| Compound | Symmetry | Case | Theory | Remark | Result |
|---|---|---|---|---|---|
| Bi4PdRh | P2/m | - | HSE06 | - | calculated band gap E_g 0.00 eV |
| Ti6Zn2C | P-62m | - | PBEsol | - | C33 247.5 GPa; C44 63.70 GPa; ν_VRH 0.292; longitudinal wave velocity of the polycrystalline aggregate 6.452 km/s; shear sound speed (polycrystalline) 3.496 km/s; Debye temperature from elastic wave velocities 478.0 K |
| ordered Ba0.25Ca0.75O | Cmmm, No. 65 | - | HSE06 | - | calculated band gap E_g 4.33 eV |
| H6Li2O6Pt | P-3, No. 147 | biaxially strained by -2.25% in the (0001) plane | HSE06+D3 | - | calculated band gap E_g 4.61 eV |
| CoRh | Amm2, No. 38 | - | OFR2 | - | magnetic moment 1.12 μB/atom |
| Ge2I6Sr | C2/m, No. 12 | - | rVV10 | doubtful | reciprocal of the direction-averaged inverse hole effective mass 0.827 m_0 |
| AuCu2In | I-4m2, No. 119 | - | PBEsol | - | ρλ along the c-axis 9.225 10⁻¹⁶ Ω m² |
| CuMo2Ti2 | I4/mmm, No. 139 | - | HSEsol | - | calculated band gap E_g 0.00 eV |